Calculated properties

The (0001) surface plane of calcium tin telluride Ca₈Sn₂Te₉ (space group R3̄m) was studied in r²SCAN, where its E_surf equals 0.12 J/m2.
Within r²SCAN, SrIr2BeB (space group C2/c) is found to have a volume of 16.2 Å³ per atom.